Computed values

uncovered (0001) face of cobalt, surface Co atom (bonded to 9 Co, and to Ta of the adsorbate; 0.1 Å below the adsorbate-free surface's top heavy atom) beside intact adsorbed TaCl5, θ = 1.19 nm⁻² by r2SCAN on r2SCAN+rVV10 geometries => ground-state Bader charge of Co -0.23 e, final-state Bader charge of Co, including the core-hole charge -0.28 e, on-site spin magnetic moment μs of Co (ground state, no core hole) 1.50 μ_B, μ_spin(Co) with the core hole 0.27 μ_B
an extra Ir atom in amorphous GeS2, charge +3, mean over cells' lowest sites by DFT-r2SCAN (remark: a learned potential made the glass; charge or spin leaves the guest in some cells; the guest binds to a flaw of the glass in some cells) => Bader charge on the Ir atom 0.24 e, total magnetization 0.0 μ_B
Ni2Al3(10-11) surface reaction AlH(N(CH3)3) → AlH + N(CH3)3 (Al termination, all species adsorbed) by r2SCAN+rVV10//rev-vdW-DF2 (remark: the same calculation in rev-vdW-DF2 missed its lab check) => transition-state energy relative to the adsorbed reactant 0.86 eV
TaN in P-62m, ε phase, shear on (01-10) toward [2-1-10] with the other five stress components relaxed by DFT-r2SCAN => ΔV/V0 at shear strain γ = 1.4% 0.0 %, ΔV/V0 at shear strain γ = 3.5% 0.0 %, ΔV/V0 at shear strain γ = 7% 0.1 %, ΔV/V0 at shear strain γ = 10.5% 0.2 %, ΔV/V0 at shear strain γ = 14% 0.3 %, ΔV/V0 at shear strain γ = 17.5% 0.5 %
interstitial H near the interface of pseudomorphic Si on Si0.75Ge0.25(001), 4.1 Å into the Si0.75Ge0.25 from interface 1, 2 Si neighbours at charge +1, 1 Si at charge -1 by DFT-r2SCAN (remark: one site in one model; the same calculation in HSE06 missed its lab check) => E(+1/-1) − EV, with EV of Si0.75Ge0.25 0.31 eV
AlSb (F-43m) with Zn on 1.56% of the Al sites (2.7×10²⁰ cm⁻³), periodic array of neutral dopants, at the undoped r2SCAN+rVV10 lattice, no spin-orbit coupling by TASK on r2SCAN geometries (remark: not checked against measurements) => band velocity at the Fermi surface normalized to the undoped band's (corrected for the dopant array's band folding) 0.96, unfolded spectral weight at the Fermi wave vector kF 91 %, Zn character of the band at the Fermi surface 1.6 %, replaced-atom character of the undoped band at the Fermi surface 0.2 %
Ga-Zn-O in the amorphous phase (Ga:Zn at. ratio 1:2), Zn atom (with a share of the trapped electrons; neighbours O at 1.94, 2.00 and 2.21 Å; nearest metal Zn at 2.48 Å; 2.31 Å from the defect) at interstitial H (charge -1; as a hydroxyl; nearest metals Zn at 2.3 Å, Zn at 2.4 Å, Zn at 2.6 Å, Zn at 2.7 Å and Ga at 3.0 Å) by r2SCAN ΔSCF (remark: not checked against measurements; a learned potential made the glass; metals trap two of the electrons, and in HSE06 such forms are almost never as stable as charge +1; includes a lasting rearrangement of the glass; without the cell's charged background, about 0.2 eV higher per unit of positive charge) => Zn 2p chemical shift in binding energy, referenced to the average of all Zn sites in the defect-free film -0.32 eV
otherwise H-passivated Ge(001)-(2×1) surface, band of the twist of BH2 bonded to two Ge (mixed with the wag of H bonded to B and Ge; one mode per cell) at the reacting site after the step B2H6(g) → BH3* + BH3(g) (at the two atoms of one dimer (bare Ge and bare Ge)), simulation cell of 2.6 nm² by DFT-PBEsol (remark: not checked against measurements; the product may have lower forms; rough, from few k-points) => IR band intensity per simulation cell (sum over both field directions parallel to the surface) 0.6 km/mol
the aqueous cleavage of the Al-N bond of Al(OH)2(H2O)-NHAl(OH)2(H2O) (a cluster model of AlN) by HCl, 3 further explicit waters, etchant at 1 mol/L, its parts already together, direct path with no adduct by LC-ωPBE-D3(BJ)/SMD//B3LYP-D4 (remark: this method missed its lab check; the change with temperature is unreliable; the metal has fewer neighbors than in many solids, so may react far more easily than its film; the metal may hold too few waters; ωB97M-V's barriers on metals are below measured ones; forms with a further bridge, which can be much lower, were left out) => log10 of the reaction rate per bond in 1/s from the Eyring equation at 80 °C with the preassociated etchant complex at 1 M 3.7
amorphous Ta2O5 with 4.7 OH per nm², Ti atom (in C6H15O3Ti; bonded to 3 O, and to 3 O of the surface) of the adsorbed product of the step O-Ti(OiPr)3* + H2O → O-Ti(OH)(OiPr)2* + iPrOH (earlier: Ti(OiPr)4 binds at O-H and loses OiPr as iPrOH), coverage 0.79 per nm² by r2SCAN ΔSCF on r2SCAN+rVV10 geometries (remark: its lab check passed, but had no case like this; one small patch, and a learned potential made the glass; the surface is metastable, as it has a lower form; its calibration, in a metal, may not carry over; the product may have lower forms; less sure for a transition metal in a compound) => BE(Ti 2p3/2) relative to E_vac of the surface prior to adsorption (single-line experimental calibration) 462.22 eV
Pt(CH2CHCH2)2 + CH4 → PtH(CH2CHCH2)2(CH3) (gas phase, oxidative addition) by CCSD(T)//ωB97X-D3(BJ) (remark: the same calculation in ωB97M-V missed its lab check on activation energies; its basis overbinds saddles with such heavy atoms, so the barrier is probably too low) => H(TS) − H(separated reactants) at 298 K on the singlet (S = 0) surface 173.0 kJ/mol
amorphous oxide with a metal composition of In:Ga:Zn = 1:4:1, In atom (bonded to 6 O; 2.84 Å from the defect) at interstitial H (charge +1; as a hydroxyl; nearest metals Zn at 2.4 Å, Ga at 2.5 Å, Ga at 2.5 Å, In at 2.7 Å and In at 2.8 Å) by HSE06 on r2SCAN geometries (remark: such values missed their lab check, which had only other elements; a learned potential made the glass) => QCC C_Q for In-115 -229 MHz